tetragonal CaCu2SiTe4 [I-42m] was studied in HSE06 hybrid DFT, where its calculated band gap equals 1.8 eV.
Within HSE06 hybrid DFT, cubic CaMgLaGa [F-43m] is found to have a calculated band gap of 0.0 eV.